1. Bi₄Sb₂S₉ [C2/c, monoclinic]: r²SCAN+rVV10 effective mass of holes at an angle of 9° to [101] 0.75 m₀, mh* (∥ b) 1.6 m₀, effective mass of holes at an angle of 19° to [101̄] 2.3 m₀
2. L21 Co₂MnGe: r²SCAN per-atom electron population of the occupied Ge(4p) states 3.3, occupied Ge 4p band centre relative to EF -4.65 eV
3. Li₂LaTbO₂Se₂ [P4mm, tetragonal]: r²SCAN (remark: 4f levels left out) energy above hull (E_hull) 21 meV atom⁻¹, density 5.78 g/cc
4. FeB-type EuCu: r²SCAN+U average spin moment per Eu atom including induced moments 7.37 μB
5. LiNbO₃ [Pnma, orthorhombic]: r²SCAN with spin–orbit coupling hole-band spin splitting 0.00 meV, VB spin-splitting coefficient α 0.00 eV Å, SOC-induced conduction-band spin splitting 0.00 meV, conduction band spin splitting parameter αc 0.00 eV Å
6. C₁₃H₁₃ClO₅ [C2, monoclinic]: r²SCAN+rVV10 per-atom electron population of the occupied Cl(3p) states 5.2, centroid of the occupied Cl 3p PDOS (E_VBM = 0) -2.88 eV
7. SrV2F6 [P-31m]: r²SCAN+U incompressibility 71 GPa
8. SnIrTe [P2₁, monoclinic]: r²SCAN shortest Ir–Te bond length 2.60 Å, shortest Sn–Ir bond length 2.61 Å
9. MgNiSi₂O₆ [C2/c, monoclinic]: r²SCAN+U AFM ordering temperature (TN) 12 K, magnetic transition temperature (MFA) 20 K, Weiss temperature θW 7.6 K, energy width of the spin-wave spectrum 8.7 meV, maximum magnon velocity 1.3 km/s, smallest spin wave velocity 0.84 km/s
10. NpS₄Cl₄ [C2/m, monoclinic]: r²SCAN+rVV10 V/N 27.4 Å^3/atom
11. WFePt₆ [C2/m, monoclinic]: r²SCAN intraband plasma frequency 3.87 eV, rms Fermi velocity ⟨v_F²⟩^(1/2) 3.81 ×10⁵ m/s, ρ·λ 13.7 ×10⁻¹⁶ Ω m², lowest Drude plasma frequency 3.51 eV, max. plasma freq. 4.48 eV, ρλ product along the best axis 11.3 ×10⁻¹⁶ Ω m²
12. C14H14CuN8O12 [P-1]: r²SCAN+rVV10 incompressibility 24 GPa